With transition-state theory on r2SCAN+rVV10, we obtain for the reaction MoCl5 → MoCl4* + Cl* at a full inhibitor layer of CF3C2H4SH (bound by CF3C2H4SH → C3H4SF3* + ½ H2; 5.6 per nm²) on clean TiN(100) surface (at a gas pressure of 10 Pa, in a 1.78 nm² simulation cell) (remark: not checked against measurements; from a constrained structure, not a true saddle; the top may be a constrained point on the way into the layer; with estimated vibrations) a log10 of the attempt frequency for reaction from the adsorbed state in s⁻¹ at 400 °C of 11.2 and a log10 of the forward rate constant from the adsorbed state (s⁻¹) at 400 °C of -23.4.